First-principles data

When the appearance of O⁺ from gaseous SO2H2 under electron impact (co-products: S(O)H2 + 2 e⁻) is calculated with r²SCAN-D4//ωB97X-D3(BJ) (remark: not checked against measurements), the thermochemical reaction threshold ΔE(0 K) is 18.18 eV.
When the gas-phase ion-pair formation e⁻ + WF5(NEtMe) → WF5⁻ + NEtMe⁺ (rearranged) + e⁻ is calculated with PBE0-D3(BJ)//ωB97X-D3(BJ) (remark: not checked against measurements), the thermochemical reaction threshold ΔE(0 K) is 6.07 eV.
We ran PBE0-D3(BJ)//ωB97X-D3(BJ) on the gas-phase dissociative electron attachment e⁻ + CoCl2(PMe3) → CoCl(PMe3)⁻ + Cl (remark: not checked against measurements; a ground state's spin is unsure) and found that its thermochemical reaction threshold ΔE(0 K) is 3.31 eV.
When the appearance of H⁺ from gaseous GaH3(NH3) under electron impact (co-products: GaH2(NH3) + 2 e⁻) is calculated with PBE0-D3(BJ)//ωB97X-D3(BJ) (remark: not checked against measurements), the thermochemical reaction threshold ΔE(0 K) is 17.05 eV.